Within rev-vdW-DF2, subsurface interstitial Si under the Cu(100) surface (1.7 Si atoms/nm², most stable site 2.15 to 4.3 Å deep) (remark: metastable, as a structure with a displaced host atom lies over 1 eV lower) is found to have a Δz of Si from the topmost clean-surface atoms (positive outward) of -4.04 Å, a shortest Si–Cu distance of 2.11 Å and a Bader charge on Si of 0.59 e.